Calculated properties

Within vdW-DF, the indium gallium scandium phosphide In₄GaScP₆ [Pmm2, no. 25] is found to have a hole mass (harmonic mean over directions) of 0.334 m_e.

CoPtTi2Si4 [Pm] (on the lattice of CoPtNi2Si4) was studied in vdW-DF-cx, where its density of states within about 0.2 eV of the Fermi level equals 0.613 states/eV per atom.

Within DFT (LDA), Te₄As₃PS₂ [Cm, no. 8] is found to have a calculated smallest direct gap of 0.410 eV.

Within MS-PBEl, the Ta-Mn-Co compound TaMnCo₂ [P4/mmm, no. 123] (uud state) (remark: doubtful: it includes the strain energy of another functional's geometry) is found to have an energy relative to the parallel start of 84.22 meV per Mn atom.